First-principles data

## YAg₃Te₃ (space group R3̄, No. 148), (21̄1̄3) face
r2SCAN meta-GGA results
VBM depth below vacuum: 5.05 eV

## SmCu₄P₂ (space group P4₂/mnm, No. 136)
r2SCAN meta-GGA results
volumetric mass density: 7.71 g/cm3
energy relative to competing phases: -7 meV per atom
N(EF): 0.26 per eV per atom

## Al2MoO6 (space group P42/mnm)
r2SCAN+U results
enthalpy of formation: -2.70 eV per atom

## NdBiOS₂ (space group P4/nmm, No. 129)
r2SCAN+rVV10 results
volumetric mass density: 6.48 g/cm3
energy relative to competing phases: 16 meV per atom

## Li₄Ge₅O₁₂ (space group P1̄, No. 2)
r2SCAN+rVV10 results
magnetization M: 0.00 Bohr magnetons per atom

## Ti₂PtN (space group Cmcm, No. 63), boron dissolved at low concentration
r2SCAN meta-GGA results
ΔH_sol(B on N site): 0.23 eV
heat of solution of boron on the nitrogen sublattice at the solubility limit: 1.43 eV
B_N defect relaxation volume ΔV_rel: 4.3 Å³

## RbTaI₆ (space group R3̄, No. 148)
r2SCAN+rVV10 results
calculated bandgap: 1.23 eV

## ScInSn (space group Cmcm)
r2SCAN+rVV10 results
bulk elastic modulus: 71 GPa

## Zn₂FeGaTi₂(PO₄)₆ (space group R3, No. 146)
r2SCAN+U results
average volume per atom: 11.9 A^3/atom

## V₃GaC₂ (space group P6₃/mmc, No. 194), (101̄0) face
r2SCAN meta-GGA results
remark: on (10−10), N next to V, H to Ga and V
dissociative chemisorption energy of NH₃ with fragments on neighbouring sites at the r²SCAN level: -0.71 eV

## beta-Cu2V2O7 (space group C2/c)
r2SCAN+U+rVV10 results
enthalpy of formation: -1.76 eV per atom

## Pr₄SbTe₃ (space group I4/mmm, No. 139)
r2SCAN+rVV10 results
remark: 4f moments left out
magnetization M: 0.00 Bohr magnetons per atom

## SrCa₂Zn (space group P4mm, No. 99)
r2SCAN meta-GGA results
mean energy for a set of vacant lattice sites: 0.99 eV

## Ga₁₅NbSe₄₀ (space group P1, No. 1)
r2SCAN+rVV10 results
average volume per atom: 25.7 A^3/atom

## Mg₂SeS (space group P4̄m2, No. 115), H interstitial (Hᵢ)
r2SCAN, against HSE06's band edges results
defect donor level below the conduction band edge: 1.76 eV
deepest defect level measured from the nearest band edge: 1.76 eV
acceptor CTL w.r.t. VBM: 2.07 eV
defect formation energy of interstitial hydrogen in the +1 charge state for EF at the top of the valence band: -0.09 eV

## YCo₂B₂ (space group I4/mmm, No. 139), (103) face, without spin polarization
r2SCAN meta-GGA results
surface energy: 2.23 J m-2

## MgZn₂Te₃ (space group Cc, No. 9)
HSE06 hybrid DFT results
average volume per atom: 30.6 A^3/atom

## Sr2La8TiSi5O26 (space group P1)
HSE06 hybrid DFT results
calculated Eg^dir: 6.04 eV
calculated band gap including spin-orbit coupling: 6.01 eV

## YZrSn (space group I4/mmm)
r2SCAN meta-GGA results
enthalpy of formation: -0.68 eV per atom

## Sc₁₀Ga₃Sb₃ (space group P6̄2m, No. 189)
r2SCAN meta-GGA results
enthalpy of formation: -0.81 eV per atom

## NiZr(BO₃)₂ (space group R3̄, No. 148)
HSE06, on the structure from r2SCAN+U results
electronic part of the relative permittivity (εel): 3.62

## CaLa12Ni6 (space group Im-3)
r2SCAN meta-GGA results
γ (most stable face and termination): 0.65 J m-2

## SrPtTeO₆ (space group P312, No. 149)
HSE06 hybrid DFT results
calculated Eg^dir: 4.15 eV

## Mg₃Ga₂Ge₃ (space group Pnma, No. 62), (114) face
r2SCAN meta-GGA results
WF: 4.18 eV

## TbCoGe (space group Pnma, No. 62)
r2SCAN meta-GGA results
average volume per atom: 17.8 A^3/atom

## Zr2CoSi2 (space group C2/m), (31-1) surface
r2SCAN+rVV10 results
surface energy: 2.32 J m-2

## ErBi₂O₄I (space group P4/mmm, No. 123)
r2SCAN meta-GGA results
enthalpy of formation: -2.12 eV per atom

## Tb₂MgGa₂ (space group P4/mbm, No. 127), (301) face
r2SCAN meta-GGA results
WF: 3.54 eV

## NiGaSn (space group F4̄3m, No. 216)
r2SCAN, at 300 K with vibrations results
V(300 K) from r2SCAN with phonon contributions: 17.45 A^3/atom

## Cs2Pt3Se4 (space group Fmmm)
r2SCAN meta-GGA results
magnetization M: 0.00 Bohr magnetons per atom

## SrIn₂Bi₂ (space group P6₃/mmc, No. 194)
r2SCAN+rVV10 results
calculated bandgap: 0.00 eV

## Sr₂Rh₂Ga (space group C2/c, No. 15), (100) face
r2SCAN+rVV10 results
WF: 2.90 eV